First-principles data

compound & system & method & remark & result \\
\hline
Si2H6 adsorbed on Si-terminated Mo3Si(110) precovered with 3.7 N(CH3)2 per nm² & 1.35 nm² cell & optB88-vdW//rev-vdW-DF2 & the same calculation in rev-vdW-DF2 missed its lab check on clean surfaces; the layer rearranges into a higher form than its reference, and a lower one may exist; an adsorbate has partly split; an adsorbed state may be short-lived; the search may have missed a lower arrangement of the layer & adsorption energy (negative if bound) -1.40 eV; change in adsorption energy from the clean surface (positive if weaker) 0.13 eV \\
I adatom on Co/Si-terminated CoSi₂(110) & - & optB88-vdW//rev-vdW-DF2 & the same calculation in rev-vdW-DF2 missed its lab check & adsorption energy (negative if bound) -2.58 eV; formation energy (against HI(g) and H2(g)) -1.51 eV \\
Al(CH₃)₂Cl(ads) on (Al,Ir)-terminated IrAl(110) with F preadsorbed at 9.8 nm⁻² & lateral cell area: 1.02 nm² & r2SCAN+rVV10//rev-vdW-DF2 & the same calculation in rev-vdW-DF2 missed its lab check on clean surfaces; the surface itself rearranges; the layer rearranges into a higher form than its reference, and a lower one may exist; an adsorbed state may be short-lived; it may split as it lands; the layer has a lower arrangement that the search missed; the search may have missed a lower arrangement of the layer; may include a further rebuilding of the surface & adsorption energy (negative if bound) -3.03 eV; change in adsorption energy from the clean surface (positive if weaker) -0.82 eV \\
SiH2I2 adsorbed on Ni-terminated δ-Ni2Si(100) (axes b < a < c) precovered with 5.7 CO per nm² & 1.05 nm² cell & optB88-vdW//rev-vdW-DF2 & the same calculation in rev-vdW-DF2 missed its lab check on clean surfaces; the layer rearranges into a higher form than its reference, and a lower one may exist; it may split as it lands & adsorption energy (negative if bound) -1.67 eV \\
Al(C₂H₅)₂(2,4-pentanedionate) on RuAl(110) with Al/Ru termination & acac: acetylacetonate & r2SCAN+rVV10//rev-vdW-DF2 & the same calculation in rev-vdW-DF2 missed its lab check; the slab's lower magnetic state isn't used & adsorption energy (negative if bound) -2.81 eV; formation energy (against Al(s), CH4(g), H2O(g) and H2(g)) 4.33 eV \\
NiCl2 adsorbed on Al/Ni-terminated NiAl(110) precovered with 12.8 Al per nm² & 0.94 nm² cell & rev-vdW-DF2 & this method missed its lab check on clean surfaces; it may split as it lands & adsorption energy (negative if bound) -4.65 eV; change in adsorption energy from the clean surface (positive if weaker) -1.55 eV \\
(CH₃)₃CNH₂ adsorbed on the (0001) face of ruthenium already covered with 1.9 cyclopentadienyl ligands per square nanometer & lateral cell area: 1.59 nm² & optB88-vdW//rev-vdW-DF2 & the same calculation in rev-vdW-DF2 missed its lab check on clean surfaces & adsorption energy (negative if bound) -1.16 eV \\
CF₂ adsorbate on monoclinic ZrO₂(001) bearing 7.5 bridging F per nm² from fluorination & 0.93 intact molecules per nm² & RPBE-D3//r2SCAN+rVV10 & not checked against measurements & adsorption energy (negative if bound) -0.75 eV \\
Mo(C₆H₆)₂ adsorbed on Si-terminated tetragonal MoSi₂(112) precovered with 4.8 CH₃ per nm² & lateral cell area: 1.65 nm² & rev-vdW-DF2 & this method missed its lab check on clean surfaces & adsorption energy (negative if bound) -0.57 eV; change in adsorption energy from the clean surface (positive if weaker) 0.47 eV \\
SiMe4 adsorbed on bare GaN(10-10) & 1.01 intact molecules per nm² & r2SCAN+rVV10 & not checked against measurements & adsorption energy (negative if bound) -0.78 eV \\
C₂H₆ on bare beta-Si₃N₄(0001) & 0.67 intact molecules per nm² & rev-vdW-DF2//r2SCAN+rVV10 & not checked against measurements; the surface is metastable, as it has a lower form; at best metastable, as a reacted form is lower in r2SCAN+rVV10 & adsorption energy (negative if bound) -0.46 eV \\
adsorbed Al(CH₃)BrCl on the Al-terminated ZrAl₃(110) slab in the D0₂₃ structure & - & optB88-vdW//rev-vdW-DF2 & the same calculation in rev-vdW-DF2 missed its lab check & adsorption energy (negative if bound) -1.97 eV; formation energy (against Al(s), HBr(g), CH4(g), HCl(g) and H2(g)) -3.74 eV \\
C₂H₂ adsorbed on (110)-oriented, Al/Co-terminated CoAl after prior adsorption of 4.4 AlCl per nm² & lateral cell area: 0.91 nm² & optB88-vdW//rev-vdW-DF2 & the same calculation in rev-vdW-DF2 missed its lab check on clean surfaces & adsorption energy (negative if bound) -2.92 eV; change in adsorption energy from the clean surface (positive if weaker) -0.02 eV \\
XeF₂ on bare beta-Ga₂O₃(010) & 0.73 intact molecules per nm² & RPBE-D3//r2SCAN+rVV10 & not checked against measurements; the surface is metastable, as it has a lower form; at best metastable, as a reacted form is lower in r2SCAN+rVV10 & adsorption energy (negative if bound) -0.83 eV \\
Al(hfac)I2 adsorbed on Al/Cu-terminated η2-CuAl(001) (axes b < c < a) & hfac: hexafluoroacetylacetonate & RPBE//rev-vdW-DF2 & the same calculation in rev-vdW-DF2 missed its lab check & adsorption energy (negative if bound) -0.79 eV; formation energy (against Al(s), HI(g), H2O(g), CH4(g), HF(g) and H2(g)) 7.18 eV \\
NO-adsorbed hydroxylated bixbyite In₂O₃ (111) surface, 3.4 bridging OH groups/nm² & 0.56 intact molecules per nm² & rev-vdW-DF2//r2SCAN+rVV10 & not checked against measurements & adsorption energy (negative if bound) -0.37 eV \\
AlCl(ads) on (Al,Rh)-terminated RhAl(110) with P preadsorbed at 7.9 nm⁻² & lateral cell area: 1.01 nm² & r2SCAN+rVV10//rev-vdW-DF2 & the same calculation in rev-vdW-DF2 missed its lab check on clean surfaces; the surface itself rearranges; the layer rearranges into a lower form than its reference; the search may have missed a lower arrangement of the layer & adsorption energy (negative if bound) -2.63 eV; change in adsorption energy from the clean surface (positive if weaker) 0.93 eV \\
N₂H₄* on Br-precovered Mo(321), 6.3 Br nm⁻² & lateral cell area: 1.11 nm² & RPBE//rev-vdW-DF2 & the same calculation in rev-vdW-DF2 missed its lab check on clean surfaces & adsorption energy (negative if bound) -0.48 eV; change in adsorption energy from the clean surface (positive if weaker) 0.66 eV \\
SiH2(NEt2)2 adsorbed on bare hexagonal La2O3(0001) & 0.62 intact molecules per nm² & HSE06-D3//r2SCAN+rVV10 & not checked against measurements & adsorption energy (negative if bound) -2.48 eV \\
pyridine adsorbed on chlorinated α-Al2O3(0001), with 5.1 terminal Cl and 5.1 bridging OH per nm² & 0.73 intact molecules per nm² & HSE06-D3//r2SCAN+rVV10 & not checked against measurements; at best metastable, as a reacted form is lower in r2SCAN+rVV10 & adsorption energy (negative if bound) -1.16 eV \\
atomic chlorine on the Si-terminated (011) surface of PtSi (lattice axes b < a < c), precovered with 5.1 Cl atoms per nm² & lateral cell area: 1.58 nm² & optB88-vdW//rev-vdW-DF2 & the same calculation in rev-vdW-DF2 missed its lab check on clean surfaces; the surface itself rearranges; the layer rearranges into a higher form than its reference, and a lower one may exist & adsorption energy (negative if bound) -2.47 eV; change in adsorption energy from the clean surface (positive if weaker) 1.32 eV \\
O₂ on α-quartz SiO₂(10-10) with 7.6 vicinal OH nm⁻² & 0.76 intact molecules per nm² & r2SCAN+rVV10 & this method missed its lab check & adsorption energy (negative if bound) -0.14 eV \\
Al(CH3)2Cl adsorbed on Al-terminated θ-CuAl2(001) precovered with 1.1 iPr-amd per nm² & 1.83 nm² cell, iPr-amd: N,N'-diisopropylacetamidinate & RPBE//rev-vdW-DF2 & the same calculation in rev-vdW-DF2 missed its lab check on clean surfaces & adsorption energy (negative if bound) -0.13 eV \\
CF₄ on fluorinated rutile SnO₂(110) (4.7 terminal F and 4.7 bridging F per nm²) & 0.78 intact molecules per nm² & HSE06-D3//r2SCAN+rVV10 & not checked against measurements; depends on the slab's thickness & adsorption energy (negative if bound) -0.16 eV \\